Simulation summary

Q: What does PW6B95-D3(BJ)//ωB97X-D3(BJ) give for the reactant-side complex (gas-phase ligand exchange, WO(C<sub>2</sub>H<sub>5</sub>)F<sub>3</sub> + Zn(C<sub>2</sub>H<sub>5</sub>)<sub>2</sub> → WO(C<sub>2</sub>H<sub>5</sub>)<sub>2</sub>F<sub>2</sub> + Zn(C<sub>2</sub>H<sub>5</sub>)F) (spin singlet) (remark: not checked against measurements)?
A: The relative enthalpy at 298 K (vs. separated reactants) is -24.1 kJ/mol.

Task: estimate the r²SCAN-D4//ωB97X-D3(BJ) result for the pre-reactive complex for the protonolysis reaction WBr₄F + HF → WBr₃F₂ + HBr in the gas phase (in the doublet electronic state) (remark: not checked against measurements; strong spin-orbit coupling is left out).
Answer: relative enthalpy at 298 K (vs. separated reactants) -28.6 kJ/mol

Task: estimate the r²SCAN-D4//ωB97X-D3(BJ) result for the reactant-side complex (gas-phase ligand exchange, WHCl<sub>4</sub> + AlH<sub>3</sub> → WH<sub>2</sub>Cl<sub>3</sub> + AlH<sub>2</sub>Cl) (2S+1 = 2) (remark: not checked against measurements; strong spin-orbit coupling is left out).
Answer: relative enthalpy at 298 K (vs. separated reactants) -124.3 kJ/mol

Task: estimate the PW6B95-D3(BJ)//ωB97X-D3(BJ) result for the exit-channel complex of the gas-phase SiBr<sub>4</sub> + AlI<sub>3</sub> → SiBr<sub>3</sub>I + AlBrI<sub>2</sub> ligand exchange (spin singlet) (remark: not checked against measurements).
Answer: relative enthalpy at 298 K (vs. separated reactants) -38.3 kJ/mol

Task: estimate the PBE0-D3(BJ)//ωB97X-D3(BJ) result for the reactant-side complex (gas-phase ligand exchange, SiH<sub>3</sub>OCH<sub>3</sub> + AlH<sub>3</sub> → SiH<sub>4</sub> + AlH<sub>2</sub>(CH<sub>3</sub>O)) (spin singlet) (remark: not checked against measurements).
Answer: relative enthalpy at 298 K (vs. separated reactants) -88.1 kJ/mol

Q: What does PW6B95-D3(BJ)//ωB97X-D3(BJ) give for the reactant complex of the gas-phase protolysis Ta((CH3)3CN)(N(CH3)2)3 + CH3OH → Ta((CH3)3CN)(N(CH3)2)2(CH3O) + HN(CH3)2 (singlet) (remark: not checked against measurements)?
A: The relative enthalpy at 298 K (vs. separated reactants) is -26.7 kJ/mol.

Task: estimate the PBE0-D3(BJ)//ωB97X-D3(BJ) result for an intermediate species in the vapor-phase ligand exchange of WH<sub>3</sub>Cl<sub>2</sub> with AlH<sub>3</sub> producing WH<sub>4</sub>Cl and AlH<sub>2</sub>Cl (doublet intermediate bearing both the old and the new bond) (remark: not checked against measurements; strong spin-orbit coupling is left out).
Answer: relative enthalpy at 298 K (vs. separated reactants) -149.6 kJ/mol

Task: estimate the ωB97M-V//ωB97X-D3(BJ) result for the reactant complex (RC) of the protolysis MoO<sub>2</sub>Br<sub>2</sub>(g) + CH<sub>3</sub>SH(g) → MoO<sub>2</sub>(CH<sub>3</sub>S)Br(g) + HBr(g) (spin singlet) (remark: not checked against measurements).
Answer: relative enthalpy at 298 K (vs. separated reactants) -29.6 kJ/mol

Q: What does ωB97M-V//ωB97X-D3(BJ) give for the reactant-side complex (gas-phase ligand exchange, PtF<sub>6</sub> + In(CH<sub>3</sub>)<sub>3</sub> → Pt(CH<sub>3</sub>)F<sub>5</sub> + In(CH<sub>3</sub>)<sub>2</sub>F) (S = 1) (remark: not checked against measurements; strong spin-orbit coupling is left out)?
A: The relative enthalpy at 298 K (vs. separated reactants) is -433.7 kJ/mol.

Task: estimate the PW6B95-D3(BJ)//ωB97X-D3(BJ) result for the pre-reactive complex for the protonolysis reaction WO(OH)₃Cl + H₂O → WO(OH)₄ + HCl in the gas phase (in the singlet electronic state) (remark: not checked against measurements).
Answer: relative enthalpy at 298 K (vs. separated reactants) -50.5 kJ/mol